Simulation summary

r2SCAN+rVV10 predicts that Np2H2I3Cl (space group P3m1) has a sizes of spin moments (with spin-orbit coupling, Np) of 3.26 μB and a net spin moment (with spin-orbit coupling) of 7.76 μB per formula unit.

DFT-r2SCAN predicts that HfMn2Co9 (space group R-3m) has a sizes of spin moments (with spin-orbit coupling, Hf) of 0.37 μB, a sizes of spin moments (with spin-orbit coupling, Mn) of 3.80 μB and a net spin moment (with spin-orbit coupling) of 22.56 μB per formula unit.